Calculated properties

Ta2O5–SiO2–La2O3 glass (70.5 mol% Ta2O5, 21.4 mol% SiO2, 8 mol% La2O3) by r²SCAN+rVV10 (remark: a learned potential made the glass) => harmonic heat capacity at 500 K 0.370 kJ/(kg K), harmonic heat capacity at 600 K 0.385 kJ/(kg K)
In2O3–SnO2–ZrO2 glass (49.3 mol% In2O3, 34.3 mol% SnO2, 16.4 mol% ZrO2) by r²SCAN+rVV10 (remark: a learned potential made the glass) => harmonic heat capacity at 500 K 0.431 kJ/(kg K), harmonic heat capacity at 600 K 0.444 kJ/(kg K)
ZrO2–Ta2O5–TiO2 glass (61.4 mol% ZrO2, 13.6 mol% Ta2O5, 25 mol% TiO2) by r²SCAN+rVV10 (remark: a learned potential made the glass) => harmonic heat capacity at 500 K 0.500 kJ/(kg K), harmonic heat capacity at 600 K 0.518 kJ/(kg K)
glassy Co68Nb18Hf14 (at.%) by r2SCAN meta-GGA (remark: a learned potential made the glass; some cells are partly ordered) => harmonic heat capacity at 100 K 0.190 kJ/(kg K), harmonic heat capacity at 150 K 0.242 kJ/(kg K), harmonic heat capacity at 200 K 0.266 kJ/(kg K), harmonic heat capacity at 250 K 0.279 kJ/(kg K), harmonic heat capacity at 300 K 0.286 kJ/(kg K), harmonic heat capacity at 400 K 0.294 kJ/(kg K)
ZnO–WO3–MgO–Ga2O3 glass (68.4 mol% ZnO, 18.7 mol% WO3, 9.3 mol% MgO, 3.6 mol% Ga2O3) by r²SCAN+rVV10 (remark: a learned potential made the glass) => harmonic heat capacity at 500 K 0.508 kJ/(kg K), harmonic heat capacity at 600 K 0.524 kJ/(kg K)
SnO2–SiO2 glass (72 mol% SnO2, 28 mol% SiO2) by r²SCAN+rVV10 (remark: a learned potential made the glass) => harmonic heat capacity at 500 K 0.513 kJ/(kg K), harmonic heat capacity at 600 K 0.535 kJ/(kg K)
glassy Fe62Co14Ni7P17 (at.%) by r2SCAN meta-GGA (remark: a learned potential made the glass; some cells are partly ordered) => harmonic heat capacity at 100 K 0.250 kJ/(kg K), harmonic heat capacity at 150 K 0.340 kJ/(kg K), harmonic heat capacity at 200 K 0.389 kJ/(kg K), harmonic heat capacity at 250 K 0.416 kJ/(kg K), harmonic heat capacity at 300 K 0.433 kJ/(kg K), harmonic heat capacity at 400 K 0.450 kJ/(kg K)
glassy Co81Sc12B7 (at.%) by r2SCAN meta-GGA (remark: a learned potential made the glass) => harmonic heat capacity at 100 K 0.247 kJ/(kg K), harmonic heat capacity at 150 K 0.333 kJ/(kg K), harmonic heat capacity at 200 K 0.379 kJ/(kg K), harmonic heat capacity at 250 K 0.405 kJ/(kg K), harmonic heat capacity at 300 K 0.421 kJ/(kg K), harmonic heat capacity at 400 K 0.438 kJ/(kg K)
amorphous Ge44Zr31Nb18Si7 oxide by r²SCAN+rVV10 (remark: a learned potential made the glass) => harmonic heat capacity at 500 K 0.593 kJ/(kg K), harmonic heat capacity at 600 K 0.618 kJ/(kg K)
amorphous P5Se51S44 by r²SCAN+rVV10 (remark: a learned potential made the glass) => harmonic heat capacity at 100 K 0.274 kJ/(kg K), harmonic heat capacity at 150 K 0.334 kJ/(kg K), harmonic heat capacity at 200 K 0.370 kJ/(kg K), harmonic heat capacity at 250 K 0.392 kJ/(kg K), harmonic heat capacity at 300 K 0.406 kJ/(kg K), harmonic heat capacity at 400 K 0.422 kJ/(kg K)
amorphous Fe64B25Ge11 by r2SCAN meta-GGA (remark: a learned potential made the glass) => harmonic heat capacity at 500 K 0.500 kJ/(kg K), harmonic heat capacity at 600 K 0.510 kJ/(kg K)
C20H8N8Si64 glass (mass density 2.580 g cm⁻³) by r²SCAN+rVV10 (remark: a learned potential made the glass) => harmonic heat capacity at 500 K 0.951 kJ/(kg K), harmonic heat capacity at 600 K 1.00 kJ/(kg K)
Si0.63Y0.25Al0.12O1.25N0.37 glass by r²SCAN+rVV10 (remark: a learned potential made the glass) => harmonic heat capacity at 500 K 0.777 kJ/(kg K), harmonic heat capacity at 600 K 0.822 kJ/(kg K)
amorphous Sn51In49 oxide by r²SCAN+rVV10 (remark: a learned potential made the glass) => harmonic heat capacity at 500 K 0.427 kJ/(kg K), harmonic heat capacity at 600 K 0.440 kJ/(kg K)
glassy W51Y20Pd17Al12 (at.%) by r2SCAN meta-GGA (remark: a learned potential made the glass; the alloy has partly unmixed) => harmonic heat capacity at 100 K 0.132 kJ/(kg K), harmonic heat capacity at 150 K 0.158 kJ/(kg K), harmonic heat capacity at 200 K 0.169 kJ/(kg K), harmonic heat capacity at 250 K 0.175 kJ/(kg K), harmonic heat capacity at 300 K 0.179 kJ/(kg K), harmonic heat capacity at 400 K 0.183 kJ/(kg K)
As40Se40Te20 glass by r²SCAN+rVV10 (remark: a learned potential made the glass) => harmonic heat capacity at 100 K 0.209 kJ/(kg K), harmonic heat capacity at 150 K 0.244 kJ/(kg K), harmonic heat capacity at 200 K 0.261 kJ/(kg K), harmonic heat capacity at 250 K 0.269 kJ/(kg K), harmonic heat capacity at 300 K 0.274 kJ/(kg K), harmonic heat capacity at 400 K 0.279 kJ/(kg K)